Task: estimate the r2SCAN+rVV10 result for TaWIr10 in C2/m.
Answer: formation energy per atom -0.3 eV atom⁻¹

Experimentally, KF2H (I4/mcm) has a formation enthalpy of -927.7 kJ/mol (298.15 K).
Q: What does PBEsol give for KF₂H in P6₃/mmc, No. 194?
A: The formation energy per atom is -2.3 eV atom⁻¹.

Task: estimate the SevenNet-0+D3(BJ) (machine-learned potential) result for Sr₆SnSiNF in F4̄3m, No. 216.
Answer: formation energy per atom -1.1 eV atom⁻¹

Task: estimate the rev-vdW-DF2 result for Ni₃Zn₃Ga in R3̄m, No. 166.
Answer: formation energy per atom -0.2 eV atom⁻¹